DFT results

Formula & Space group & Theory & Result \\
\hline
Na5AgS3 & #15 & r²SCAN & volume 22.1 Å³ per atom \\
Ca2Ga3 & Fdd2 & r²SCAN & shear modulus 33.8 GPa; Young's modulus 82.6 GPa; Poisson ratio 0.22; density 4.22 g/cm³; hydrostatic bulk modulus 49.7 GPa; universal anisotropy index 0.49 \\
K2CoPt2O6 & #12 & r2SCAN+U & magnetisation 0.23 T \\
Ca3NiSi2 & #62 & r²SCAN & states at the Fermi level 0.63 per eV per atom \\
Fr2TlTaO4 & #44 & r2SCAN+rVV10 & energy of formation -2.22 eV per atom \\
Pd3AuBi6Sb2 & #148 & r2SCAN+rVV10 & width of hyperbolic range 0.00 eV; mean interband ε2 from 800 to 2500 nm 56 \\
C16H12CdN6O4 & #15 & r2SCAN+rVV10 shifted to the HSE06 gap & onset of direct absorption at 1 per μm 3.15 eV; theoretical onset above band gap 0.00 eV; onset of direct absorption at 10 per μm 3.18 eV; direct absorption at 589 nm 0.00 per μm; efficiency of an ideal solar cell 0.5 μm thick by direct absorption 3.1 % \\
Na3Ti2O2(PO4)2F & #42 & r²SCAN & mean electron mass 4.00 electron masses \\
BaYAuSeS2 & Cmcm & r2SCAN+rVV10 & nearest neighbours (Au–S) 2.46 Å; nearest neighbours (Au–Se) 2.67 Å; nearest neighbours (Y–S) 2.81 Å; nearest neighbours (Ba–Se) 3.18 Å \\
ZnS2O6·6H2O & #2 & HSE06 & theoretical least direct gap 7.32 eV; theoretical band gap with spin-orbit coupling 7.19 eV \\
Sr3Fe2ScO9 & #164 & r2SCAN+U & resistivity times mean free path along worst axis 41.9 ×10⁻¹⁶ Ω m²; spin polarisation of current 99 % \\
CaGeP & P4/nmm & r²SCAN & quadrupole coupling size (Ge) 75.5 MHz; highest NQR line (Ge) 12.6 MHz; field gradient Vzz (P) 6.24 ×10²¹ V/m²; field gradient's asymmetry (P) 0.00 \\